Calculated properties

* one F atom on free-standing graphene with a four-atom hole (one C and its three neighbours) whose 6 rim atoms each carry one H, in its deepest site: HSE06-D3(BJ) on r2SCAN+rVV10 geometries net spin moment 1 μB
* BAs (F4̄3m, cubic), Cd_B at the As core of the 30° Shockley partial dislocation, Burgers vector 1/6⟨112⟩, line along ⟨110⟩, glide plane (111), core structure: glide set, with its core atoms paired along the line, one defect per 13.5 Å of line: r2SCAN (remark: not checked against measurements; includes the potential of a charged line, which depends on the cell) transition level above the bulk valence band (0/-1, at the core) 0.19 eV
* Ru diffusion along the Σ3 (111)[1-10] symmetric tilt grain boundary in fcc Rh: r2SCAN (remark: this method missed its lab check; not relaxed in its magnetic state) activation energy in the easiest direction minus the bulk's -0.39 eV, activation energy in the easiest direction minus the bulk's, plus the segregation energy -0.42 eV
* CH₂NH* → CH₂* + NH* on HfSi(210) (Si-term., b < c < a): harmonic transition-state theory on RPBE//rev-vdW-DF2 log10 of the forward rate constant in s⁻¹ (200 °C) 0.2, log10 of the forward rate constant in s⁻¹ (300 °C) 2.6, log10 of the forward rate constant in s⁻¹ (400 °C) 4.3, log10 of the backward rate constant in s⁻¹ (300 °C, per site at unit coverages) -6.8, log10 of the reaction probability per collision from the gas (300 °C) -6.6
* TiO₂(001) (anatase, hydroxylated, terminal OH at 4.7 nm⁻²), surface O atom (bonded to Ti, and to Si of the adsorbate; accepting an H bond from O; 0.1 Å above the adsorbate-free surface's top heavy atom) beside the adsorbed product of the step O-H* + SiCl4 → O-SiCl3* + HCl, θ = 0.78 nm⁻²: HSE06 ΔSCF on r2SCAN+rVV10 geometries (remark: its lab check passed, but had no case like this; the real surface's full reconstruction is left out; the product may have lower forms) core-level O 1s binding energy (from the vacuum level of the adsorbate-free surface, calibrated to one measured line) 536.92 eV, core-level O 1s binding-energy shift (relative to the substrate's own line) 1.17 eV
* amorphous Al₂O₃ on an amorphous In₃GaZn₂O₈ substrate, O vacancy (charge +2; 0.6 Å into the amorphous In3GaZn2O8 from the interface; nearest its centre are O at 2.0 Å, Al at 2.0 Å and In at 2.3 Å) in a stack: PBEsol on HSE06 geometries (remark: atoms' shifts narrowly missed their lab check; one small model of the interface; includes a wider rearrangement of the stack; atoms move off their sites) initial-state O 1s binding-energy shift caused by the defect (one atom 3.0 Å from the defect's centre, the lower in value of 2 sorts there) 0.35 eV, initial-state O 1s binding-energy shift caused by the defect (one atom 3.0 Å from the defect's centre, the higher in value of 2 sorts there) 0.68 eV, initial-state Ga 2p binding-energy shift caused by the defect (one atom 3.0 Å from the defect's centre) 0.17 eV, initial-state Al 2p binding-energy shift caused by the defect (one atom 3.0 Å from the defect's centre) 1.06 eV, initial-state Al 2p binding-energy shift caused by the defect (one atom 3.1 Å from the defect's centre) 1.32 eV, initial-state O 1s binding-energy shift caused by the defect (one atom 3.2 Å from the defect's centre) 0.81 eV
* α-Al2O3 (R-3c), interstitial P, charge +3: r2SCAN + T-matrix (remark: not checked against measurements; the defect's scattering is probably a little low; a charged defect's resonance can depend on the cell's size) lowest resonant phonon-scattering frequency (sharp or broad, from the scattering phase shifts) 6.2 THz
* OH-saturated 4H-SiC(0001), each outermost Si carrying one OH, ordered monolayer of the silanetriol C11H26O4Si (O-H* + R-Si(OH)3 → O-Si(OH)2R* + H2O, R = 11-hydroxyundecyl), coverage 4.07 molecules nm⁻², 1 per surface cell: rev-vdW-DF2 (remark: this kind of calculation missed its lab check; on the hexagonally stacked one of this polytype's two terraces; such tilts were far too large; the silanes aren't cross-linked) tilt of the tails from the surface normal 44 degrees